DFT results

Calculations on LuHO (P4/nmm) with HSE06 yield a formation energy per atom of -2.21 eV atom⁻¹.
Calculations on LuHf2N2 (P-3m1) with r²SCAN yield a formation energy per atom of -1.52 eV atom⁻¹.
Calculations on K3Ni2Br4Cl3 (Immm) with r2SCAN+rVV10 yield a formation energy per atom of -1.47 eV atom⁻¹.
With r2SCAN+rVV10, we obtain for NiMnI2 (R3m) a formation energy per atom of -0.19 eV atom⁻¹.
With r2SCAN+rVV10, we obtain for Rb6AlSb3 (P21/m) a formation energy per atom of -0.57 eV atom⁻¹.
Calculations on Hf2ZrAlN (Cmcm) with r²SCAN yield a formation energy per atom of -1.06 eV atom⁻¹.
Calculations on HgIF (P4/nmm) with r2SCAN+rVV10 yield a formation energy per atom of -0.89 eV atom⁻¹.
When NaReO4 (I41/a) is measured, the formation enthalpy is -1042 kJ/mol (298.15 K). With optB86b-vdW, we obtain for NaReO4 (I-4) a formation energy per atom of -1.85 eV atom⁻¹.